GGA-PBEsol predicts that Na₂TiMoO₆ (R3) (under biaxial strain of +3% in the (0001) plane) (remark: doubtful) has a me* of 1.35 m_0.
PBE+D4 gives AuCu₂I₃ (P3m1) (under uniaxial strain of +1.2% in the [112̄0] direction) a me* of 0.10 m_0.
revPBE gives InGa₂Al₂As₅ (I4̄m2) a me* of 0.03 m_0.
GLLB-SC predicts that cubic AlN (F4̄3m) (+2% (111) biaxial strain, out-of-plane dimension fixed) has a me* of 0.29 m_0.